Simulation summary

DFT (r2SCAN) run on orthorhombic V₄C₃ [No. 65] finished: N(E) within ~0.4 eV of EF = 0.573 states/eV per atom